crystal	system	method	remark	core-level Cl 2p3/2 binding-energy shift (relative to Cl bonded to Al in gaseous AlMe2Cl) [eV]	initial-state part of the Cl 2p3/2 shift (relative to Cl bonded to Al in gaseous AlMe2Cl) [eV]	final-state (screening) part of the Cl 2p3/2 shift (relative to Cl bonded to Al in gaseous AlMe2Cl) [eV]
amorphous SiO2 with 4.1 OH per nm²	Cl atom (bonded to Al; accepting an H bond from O) of intact adsorbed AlMe2Cl, coverage 0.69 per nm²	r2SCAN ΔSCF on r2SCAN+rVV10 geometries	not checked against measurements; one small patch, and a learned potential made the glass; the surface is metastable, as it has a lower form	-1.06	-0.26	-0.80